## BiSbTe3 in P2/m
r²SCAN+SOC results
remark: The undoped crystal's own electrons and holes change the coefficient by 10 μV/K or more up to 10¹⁹ per cm³ at 300 K, up to 10²⁰ at 600 K and up to 10²⁰ at 900 K, and the second set's often at heavier doping and lower temperature too. Those values hang on the gap, and on giving electrons and holes the same relaxation time. r2SCAN usually makes a gap too narrow. HSE06 gives these bands a gap of 0.12 eV
intrinsic S(900 K) along the σ_max axis: 4 μV/K
Seebeck coefficient α without doping (second most conductive axis, T = 900 K): 8 μV/K

## β-GaS
r²SCAN+SOC results
intrinsic thermopower at 900 K: -105 μV/K

## Ca4BiSbS in I4mm, no. 107
HSE06+SOC results
undoped thermopower at 600 K with ∇T along a: -227 μV/K
undoped thermopower at 900 K with ∇T along a: -146 μV/K
thermopower S (undoped, c direction, 600 K): 584 μV/K
thermopower S (undoped, c direction, 900 K): 412 μV/K

## Na3As in P63/mmc
r²SCAN+SOC results
remark: The undoped crystal's own electrons and holes change the coefficient by 10 μV/K or more up to 10¹⁸ per cm³ at 600 K and up to 10¹⁹ at 900 K, and the second set's often at heavier doping and lower temperature too. Those values, of which some even have their sign reversed, hang on the gap, and on giving electrons and holes the same relaxation time. r2SCAN usually makes a gap too narrow. HSE06 gives these bands a gap of 0.66 eV
intrinsic thermopower at 300 K: -884 μV/K

## AgScSeS in R3m, no. 160
HSE06+SOC results
intrinsic thermopower at 900 K: 31 μV/K

## C6H4Cu2N4S2 in P21/c
HSE06+SOC results
intrinsic thermopower at 900 K: 756 μV/K

## orthorhombic FeS2
r²SCAN+SOC results
remark: The undoped crystal's own electrons and holes change the coefficient by 10 μV/K or more up to 10¹⁸ per cm³ at 900 K, and the second set's often at heavier doping and lower temperature too. Those values hang on the gap, and on giving electrons and holes the same relaxation time. r2SCAN usually makes a gap too narrow. HSE06 gives these bands a gap of 2.23 eV
undoped thermopower at 600 K with ∇T along a: 29 μV/K

## InTe2Se in P2_1/m, no. 11
r²SCAN+SOC results
remark: The undoped crystal's own electrons and holes change the coefficient by 10 μV/K or more up to 10²¹ per cm³ at 300 K, up to 10²¹ at 600 K and up to 10²¹ at 900 K, and the second set's often at heavier doping and lower temperature too. Those values, of which some even have their sign reversed, hang on the overlap, and on giving electrons and holes the same relaxation time. r2SCAN can close a real gap
Seebeck coefficient S of the undoped material at 300 K along the principal axis of lowest conductivity: -3 μV/K
Seebeck coefficient S of the undoped material at 600 K along the principal axis of lowest conductivity: -18 μV/K
Seebeck coefficient S of the undoped material at 900 K along the principal axis of lowest conductivity: -92 μV/K

## AgBiSeS in P6_3mc, no. 186
r²SCAN+SOC results
remark: The undoped crystal's own electrons and holes change the coefficient by 10 μV/K or more up to 10¹⁹ per cm³ at 600 K and up to 10²⁰ at 900 K, and the second set's often at heavier doping and lower temperature too. Those values, of which some even have their sign reversed, hang on the gap, and on giving electrons and holes the same relaxation time. r2SCAN usually makes a gap too narrow. HSE06 gives these bands a gap of 0.85 eV
intrinsic thermopower at 300 K: -717 μV/K

## W2MoS6 in P3m1, no. 156
r²SCAN+SOC results
remark: The undoped crystal's own electrons and holes change the coefficient by 10 μV/K or more up to 10¹⁸ per cm³ at 900 K, and the second set's often at heavier doping and lower temperature too. Those values hang on the gap, and on giving electrons and holes the same relaxation time. r2SCAN usually makes a gap too narrow. HSE06 gives these bands a gap of 1.35 eV
thermopower S (undoped, c direction, 600 K): 348 μV/K

## ZnSiP in C2/m
HSE06+SOC results
Seebeck coefficient S of the undoped material at 300 K along the principal axis of lowest conductivity: -4 μV/K

## KNbS2 in P6_3/mmc, no. 194
r²SCAN+SOC results
remark: The undoped crystal's own electrons and holes change the coefficient by 10 μV/K or more up to 10¹⁸ per cm³ at 900 K, and the second set's often at heavier doping and lower temperature too. Those values hang on the gap, and on giving electrons and holes the same relaxation time. r2SCAN usually makes a gap too narrow. HSE06 gives these bands a gap of 1.29 eV
intrinsic thermopower at 600 K: 95 μV/K
intrinsic thermopower at 900 K: 51 μV/K